First-principles data

Task: estimate the DFT (r2SCAN) result for an O atom (bonded to 1 In, 1 Ga and 2 Zn; 2.94 Å from the defect) at an O vacancy (charge 0; the missing O was bonded to 2 Ga and 1 Zn; nearest metals Zn at 1.4 Å, Ga at 1.6 Å, Ga at 2.6 Å, Ga at 3.2 Å and Zn at 3.5 Å) in amorphous InGaZnO4 quenched at 3 K/ps (remark: not checked against measurements; a learned potential made the glass; with the core hole its sign may differ).
Answer: initial-state contribution to the O 1s binding energy shift from the average over O atoms in the defect-free film -0.06 eV and initial-state oxygen 1s core-electron binding energy minus that of the same atom without the defect -0.26 eV

Q: What does PBE0-D3(BJ) on r²SCAN+rVV10 geometries give for the reaction Si-H + HCl → Si-Cl + H2 of one molecule with one Si-H bond in Si36N22C28H54 model of a-SiCN:H at 39 at% H (one representative bond, length 1.49 Å, reacting Si center with 2 H and 2 C neighbors, departing H with 1 Si) (remark: barely checked against measurements; the glass is a bond-switching model; probably about 0.2 eV too low, to judge by coupled cluster on molecules)?
A: The energy of the transition state with respect to the separated reactants (free molecule and glass) is 0.92 eV and the reaction barrier measured from the molecule's most stable state beside the bond is 1.53 eV.

Q: What does r²SCAN-D4//ωB97X-D3(BJ) give for gaseous WF5(NEtMe) (name: (ethylmethylamido)pentafluorotungsten) (remark: not checked against measurements)?
A: The vertical ionization energy is 9.71 eV, the vertical first electron affinity is 1.78 eV, the adiabatic electron affinity (AEA) is 2.20 eV and the first VDE of the corresponding monoanion is 2.52 eV.

Task: estimate the PBEsol on rescaled r²SCAN geometries (VASP) result for interstitial Na at the I3 (T2) stacking fault on (0001) in hexagonal silicon (P6_3/mmc, #194) (q = +1) (remark: not checked against measurements).
Answer: minimum segregation energy over sites in or beside the fault (negative for attraction) 0.009 eV

Task: estimate the r²SCAN+rVV10 result for the reaction N-H* + SiH3(NiPr2) → N-SiH3* + HNiPr2 (first ligand exchange) on AlN(10-10) surface terminated by one NH2 per top-layer Al and one H per top-layer N (0.93 nm² supercell) (remark: not checked against measurements).
Answer: precursor-state adsorption energy before reaction (negative = bound) -0.55 eV, reaction energy after desorption of the gaseous product, relative to the separated reactants -0.22 eV, reaction energy for the lowest-energy site found, between separated reactants and separated products -0.38 eV, reaction energy ΔE, separated reactants → adsorbed products (before desorption) -0.53 eV and desorption energy of the gas-phase product 0.31 eV

Task: estimate the optB88-vdW//rev-vdW-DF2 result for Al(CH3)* + H* → Al* + CH4* on the Mo(111) surface (remark: this method puts whole depositions too far uphill).
Answer: reaction energy E_rxn, non-interacting separate adsorbates 0.12 eV

Q: What does PBEsol ΔSCF on r²SCAN geometries give for F on O's site next to interstitial N in monoclinic HfO2 (P21/c) (charge 0, on the O site with 3 Hf at 2.04 to 2.14 Å, atom: F with 3 Hf at 2.18 to 2.24 Å and 6 O at 2.28 to 2.65 Å, part of the defect) (remark: such values missed their lab check, which had only other elements)?
A: The F 1s XPS chemical shift vs. F on the O site (q = +1) is -0.72 eV.

Task: estimate the ωB97M-V/SMD//B3LYP-D4 result for Si–Ge bond oxidation in SiH2(OH)-GeH3 (SiGe cluster model) by aqueous H2O2 (reactants plus 3 explicit H2O, etchant conc. 1 M, multistep oxidative route) (remark: this method missed its lab check).
Answer: electronic energy ΔE of the prereaction complex referenced to the free reactants -34.2 kJ/mol, electronic energy change from the isolated reactants to the first TS (silicon–oxygen bond formation and 2 hydrogen transfers) 23.6 kJ/mol, electronic energy of the first intermediate (adduct) relative to the separated reactants 22.3 kJ/mol, electronic energy ΔE of the second TS (transfer of 2 H) measured from the separated reactants 22.4 kJ/mol, electronic energy ΔE of intermediate 2 (adduct) referenced to the free reactants -15.4 kJ/mol and electronic energy of the third transition state relative to the separated reactants (Ge-O forms, Si-Ge breaks, O-O breaks and H transfer) 38.0 kJ/mol

Task: estimate the DFT (PBEsol) result for Cu3Ti-type Cu3Sn (r²SCAN geometry, a < c < b setting).
Answer: average Fermi velocity 10.7 ×10⁵ m/s

Q: What does RPBE at r²SCAN's lattice give for C on O's site next to C on O's site in HfZrO4 (Pc) (polar orthorhombic phase, Hf and Zr in alternate (001) planes, charge 0, at a 4-fold site of O, C1 symmetry)?
A: The C-C bond distance at the defect site is 1.372 angstrom.

Task: estimate the ωB97M-V//PBE0-D3(BJ) result for gaseous Co(acnac)2 (acnac: 4-methylamino-3-penten-2-onato) (remark: a ground state's spin is unsure).
Answer: energy of the doublet relative to the quartet 37.0 kJ/mol

Task: estimate the PBE0-D3(BJ)/SMD//B3LYP-D4 result for the splitting of the Ge-Ge bond by HF under aqueous conditions in the Ge(GeH3)F2-GeH3 cluster representing germanium (direct reaction in 1 M etchant without forming an adduct, 3 extra explicit solvent waters) (remark: this method missed its lab check; the vibrations don't confirm a saddle).
Answer: Gibbs energy of the first transition state relative to the separated reactants (Ge-F forms, Ge-Ge breaks and 2 H transfers, 25 °C) 149.5 kJ/mol

Q: What does DD-PBE0 give for an O vacancy occupied by two H in amorphous In-Ga-Zn oxide with In:Ga:Zn = 4:1:1 (remark: a learned potential made the glass; not checked against measurements; in r2SCAN it would probably ionise first at some sites; a larger cell would probably lower r2SCAN's barrier at most sites)?
A: The site-to-site SD of min. single-hop barrier (2 metal-bound H → H2, charge 0) is 0.54 eV.

Q: What does r²SCAN ΔSCF give for interstitial Na in alpha-quartz SiO2 (P3221) (charge +1, atom: Si with 4 O at 1.59 to 1.64 Å, 2.9 Å from the defect) (remark: such values missed their lab check; the frozen core may make Si's shifts 10 to 20% too large)?
A: The Si 2p core-level shift (CLS) referenced to the ideal bulk crystal is 1.11 eV, the initial-state component of the silicon 2p XPS chemical shift, referenced to the defect-free host is 1.13 eV and the final-state term of the Si 2p CLS (referenced to the defect-free bulk) is -0.02 eV.

Task: estimate the r²SCAN with semicore states result for an In atom (bonded to 5 O at 2.05 to 2.22 Å) in amorphous In-Ga-Zn oxide (In:Ga:Zn = 5:1:6) (defect-free, quenched sample 2) (remark: such values missed their lab check, which had only other elements; a learned potential made the glass).
Answer: ¹¹⁵In quadrupole coupling C_Q (eQV_zz/h) 137 MHz

Q: What does hybrid DFT (HSE06) give for an O-vacancy defect near the Hf0.5Zr0.5O2(100) (orthorhombic)/SiO2 (amorphous) interface (interface 2, 0.4 Å deep in orthorhombic Hf0.5Zr0.5O2, 1 bonds to Hf and 1 to Zr) (remark: one site in one model)?
A: The M_tot (spin) for charge state +2 is 0.00 μB and the closest Hf···Zr approach across the vacancy at charge state +2 is 3.80 angstrom.

Q: What does ωB97M-V//r²SCAN+rVV10 give for the reaction CH3* + H* → CH2* + H2(g) (elimination from an adsorbed fragment; the group's H leaves with the other site's H) at two bonded surface atoms (Ga-CH3 and N-H) on otherwise bare GaN(10-10) (1.32 nm² supercell) (remark: not checked against measurements; other bonds change too)?
A: The ΔE‡_rev (adsorbed products) is 2.24 eV.

Q: What does LAK on r²SCAN geometries give for an O atom (bonded to 2 Ga and 1 Zn; 3.57 Å from the defect) at an O vacancy (charge 0; the missing O was bonded to 1 Ga and 3 Zn; nearest metals Ga at 1.6 Å, Zn at 1.8 Å, Zn at 2.5 Å, Zn at 2.7 Å and Ga at 3.6 Å) in amorphous Ga-Zn oxide (Ga:Zn = 1:1) (remark: such values missed their lab check; a learned potential made the glass)?
A: The oxygen-17 quadrupolar coupling C_Q is 4.72 MHz.

Task: estimate the HSE06 on r²SCAN geometries result for an O atom (neighbours Ga at 1.85 Å (which has 3 O), Ga at 1.86 Å (4 O), Zn at 1.97 Å (4 O); 3.17 Å from the defect) at an O vacancy (charge +1; the missing O was bonded to 1 Ga and 2 Zn; nearest metals Ga at 1.9 Å, Zn at 2.1 Å, Zn at 2.5 Å, Zn at 3.2 Å and Ga at 3.3 Å) in amorphous In-Ga-Zn-O (In:Ga:Zn = 1:1:2) (remark: a learned potential made the glass; this form is never the stable one in HSE06).
Answer: s contribution to the local spin moment in the PAW sphere 0.006 electrons and p-orbital spin population in the atom's PAW sphere 0.052 electrons

Q: What does r²SCAN+rVV10//rev-vdW-DF2 give for the reaction SiI3* → SiI2* + I* on Si-terminated C49-TiSi2(021) (axes a < c < b) (remark: the same calculation in rev-vdW-DF2 missed its lab check; the surface itself rearranges; an adsorbate has partly split; DFT didn't follow the whole path; the saddle is mainly another motion than the bond's breaking)?
A: The ETS − EIS, with the adsorbed reactant as initial state is 0.04 eV.

Q: What does DFT (r2SCAN) give for a Ga atom (bonded to 5 O; 3.36 Å from the defect) at an O vacancy holding two H (charge 0; as two H on metals; the missing O was bonded to 4 Ga; nearest metals Ga at 1.8 Å, Ga at 2.1 Å, Ga at 2.2 Å, Ga at 2.3 Å and Ga at 3.2 Å) in Ga2O3 with an amorphous structure (remark: such values missed their lab check; a learned potential made the glass)?
A: The C_Q (e²qQ/h) of ⁷¹Ga is -15.5 MHz and the EFG asymmetry parameter η is 0.12.

Q: What does RPBE ΔSCF on r²SCAN+rVV10 geometries give for a C atom (bonded to 3 H and N; one of 6 alike) of intact adsorbed ZrCp(NMe2)3 on bare TiN(100) (coverage 0.86 per nm²) (remark: not checked against measurements)?
A: The C 1s XPS chemical shift vs. C bonded to 3 H and N in gas-phase CpZr[N(CH3)2]3 (adsorbate-free surface work function added) is -2.07 eV.

Task: estimate the PBEsol + dilute-defect thermodynamics result for the point defect V_Pt in tetragonal diplatinum silicide (I4/mmm, #139) (remark: not checked against measurements).
Answer: effective defect formation energy in the stoichiometric compound at low temperature 1.26 eV

Q: What does PBEsol ΔSCF on r²SCAN+rVV10 geometries give for an O atom (in O3Ru; bonded to Ru, and to Ir of the surface; one of 2 alike) of reacted RuO4 (split into O3Ru (on Ir) and O (on Ir)) on pristine Ir(111) (coverage = 0.98/nm2) (remark: not checked against measurements; other products may be lower)?
A: The BE(O 1s) + Φ(adsorbate-free surface) − BE(O 1s, O bonded to Ru in RuO4 gas) is -3.77 eV.

Q: What does r²SCAN+rVV10 + harmonic transition-state theory on rescaled r²SCAN geometries and vibrations give for interstitial fluorine (F_i) diffusion in orthorhombic nickel monosilicide (Pnma, #62) (via kick-out of Si by F, along the fastest direction [010], p(HF) = p(H2) = 1 bar, assuming a dilute solution and no compound formation) (remark: not checked against measurements)?
A: The log₁₀[Φ/(atoms m⁻¹ s⁻¹)] at 100 °C is -35.7, the log₁₀[Φ/(atoms m⁻¹ s⁻¹)] at 400 °C is -11.8 and the log₁₀[Φ/(atoms m⁻¹ s⁻¹)] at 800 °C is -0.6.

Q: What does r²SCAN+rVV10 give for magnesium-doped HfO2 in the polar Pca2_1 phase, Mg on 3.12% of cation sites with compensating V_O on 1.56% of O sites (epitaxial constraint: polar phase (001), biaxial strain -3%, orientation of lowest energy for this phase, 1 SQS, Hf31MgO63)?
A: The volume per cation site is 32.54 Å3 and the mean in-plane stress (tensile positive) is -5.7 GPa.

Q: What does rev-vdW-DF2 give for the reaction Cu(iPr-amd)* + O* → Cu* + CH3CH(CH3)NC(CH3)(O)NCH(CH3)CH3* on Cu(111) (iPr-amd: N,N'-diisopropylacetamidinate) (remark: this method puts whole depositions too far uphill)?
A: The reaction energy E_rxn, non-interacting separate adsorbates is 1.52 eV.

Task: estimate the TASK on r²SCAN geometries result for Ge (Fd-3m) with C on 1.56% of the Ge sites (6.8×10²⁰ cm⁻³) (periodic array of neutral dopants, at the undoped r2SCAN lattice, no spin-orbit coupling, conduction band edge taken at L) (remark: not checked against measurements).
Answer: E(lowest split CBM level, doped) − E_CBM(undoped) -0.646 eV, spectral weight of the lowest sublevel of the split CBM 10 %, E(2nd-lowest split CBM level, doped) − E_CBM(undoped) -0.050 eV, spectral weight of the second-lowest level of the split conduction band edge 70 %, doping-induced shift of the third-lowest sublevel of the split conduction band edge 0.012 eV and spectral weight of the third-lowest level into which the conduction band edge splits 13 %

Task: estimate the rev-vdW-DF2 result for the decomposition of surface-bound NH2NH to surface-bound NHNH and hydrogen adatom on Rh(211) (remark: this method missed its lab check).
Answer: ETS − EIS, with the adsorbed reactant as initial state 0.96 eV

Task: estimate the scalar-relativistic PBE0 result for the W + Os system (two neutral atoms in free space) (lowest-lying state found, central collision (b = 0), energy in the centre-of-mass frame) (remark: not checked against measurements; lacks spin-orbit coupling, which matters here).
Answer: classical turning point at 1 eV 1.709 angstrom, classical turning point at 3 eV 1.664 angstrom, classical turning point at 10 eV 1.559 angstrom, classical turning point at 30 eV 1.408 angstrom and classical turning point at 100 eV 1.195 angstrom

Task: estimate the r²SCAN on r²SCAN+rVV10 geometries result for a C atom (in C5H13O2Si; bonded to 2 H and 2 C) of the adsorbed product of the step N-H* + Si(nPr)(OMe)3 → N-Si(nPr)(OMe)2* + MeOH on β-Si3N4(0001) surface with 6.0 NH2 and 6.0 NH groups per nm² (coverage = 0.67/nm2) (remark: the product may have lower forms).
Answer: Q_Bader of C (ground state) 0.04 e, final-state partial charge on C from Bader analysis, including the charge of the core hole -1.07 e and gain in QTAIM electron population of the adsorbate due to the core hole (exaggerates the charge transfer) 0.08

Q: What does r²SCAN+rVV10//rev-vdW-DF2 give for Ru–ring bond cleavage in Ru(cyclo[CH2CHCHCHCHCH])(C6H6)* on Ru(10-11) to give adsorbed Ru(C6H6) and adsorbed cyclo[CH2CHCHCHCHCH] (remark: the same calculation in rev-vdW-DF2 missed its lab check)?
A: The ETS − EIS, with the adsorbed reactant as initial state is 0.26 eV.